| Formula | Case | Functional | Remark | Result |
|---|---|---|---|---|
| H-terminated Si(111) (one H per surface Si atom) | etch step (*Si)Si(OH)3 + HCl(g) → *SiH + SiCl(OH)3(g) (HCl breaking the last Si-Si back bond), cell area 1.15 nm² | HSE06-D3(BJ)//r²SCAN+rVV10 with a CCSD(T) cluster correction | r2SCAN+rVV10 missed its lab check on barriers | activation energy from the adsorbed state 1.57 eV; transition state energy ETS referenced to the free reactants 1.24 eV; reverse activation energy relative to the adsorbed products 2.26 eV |
| hydroxylated monoclinic ZrO2(-111), with 4.5 bridging OH per nm² | reaction O-H* + MoCl5 → O-MoCl4* + HCl, 1.33 nm² cell | HSE06-D3(BJ)//r²SCAN+rVV10 | r2SCAN+rVV10 missed its lab check on barriers; a lower path may exist; includes a rearrangement of the surface | activation barrier from the adsorbed state 1.36 eV |
| a-HfO2 with a surface OH coverage of 6.7 per nm² | reaction Ru(EtCp)2 → Ru(EtCp)* + EtCp* (Ru(EtCp)2 = bis(ethylcyclopentadienyl)ruthenium), surface cell area 1.19 nm² | HSE06-D3(BJ)//r²SCAN+rVV10 | r2SCAN+rVV10 missed its lab check on barriers; crowded by its periodic images; one patch of a glass that a learned potential made; the saddle may be that of another motion | activation barrier from the adsorbed state 3.33 eV |
| α-cristobalite SiO2(101) with 4.9 single silanols per nm² | reaction O-Hf(NEtMe)3* → O-HfH(NEtMe)2* + MeN=CHMe (β-hydride elimination; following O-H* + Hf(NEtMe)4 → O-Hf(NEtMe)3* + HNEtMe; the grafted Hf is bonded to one O and one OH of the surface), 1.63 nm² cell | ωB97M-V//r²SCAN+rVV10 | not checked against measurements; the saddle may be that of another motion | ΔE‡ 1.68 eV; reverse activation energy from the adsorbed products 0.42 eV; energetic span of the reaction path, desorption included (largest rise from any state to a later one) 2.24 eV |
| otherwise H-covered Si(110) | reaction B2H6(g) → BH3* + BH3(g) (dissociative adsorption) at two bonded surface atoms (bare Ge and bare Ge), 1.25 nm² cell | HSE06-D3(BJ)//r²SCAN+rVV10 | r2SCAN+rVV10 missed its lab check on barriers; the products lie above the transition state; the saddle covers only part of the step | activation energy from the adsorbed state 1.01 eV; relative energy of the transition state (zero = separated reactants) 0.62 eV; energetic span of the reaction path, desorption included (largest rise from any state to a later one) 1.47 eV |
| amorphous Si3N4, surface groups: 4.3 NH2/nm² + 4.3 NH/nm² | reaction N-H* + RuCp2 → N-Ru(C5H5)* + CpH (RuCp2 = bis(cyclopentadienyl)ruthenium), surface cell area 1.16 nm² | ωB97M-V//r²SCAN+rVV10 | r2SCAN+rVV10 missed its lab check on barriers; its edge-sharing tetrahedra may be unusually reactive; one patch of a glass that a learned potential made; the slab has a lower form | activation barrier from the adsorbed state 3.02 eV; ΔETS (vs. separated reactants) 2.13 eV |
| otherwise clean GaN(11-20) | reaction H* + H* → H2(g) (recombinative desorption) at two bonded surface atoms (Ga-H and N-H), 1.14 nm² cell | r²SCAN+rVV10 | this method missed its lab check on barriers | ΔE‡ 2.09 eV; reverse activation energy from the adsorbed products 1.01 eV |
| bare Cu(111) | reaction BuCHCH2 → C6H11* + H* (by C-H scission; BuCHCH2 = 1-hexene), 0.88 nm² cell | r²SCAN+rVV10 | this method missed its lab check on barriers | activation barrier from the adsorbed state 0.90 eV; ΔETS (vs. separated reactants) -0.05 eV |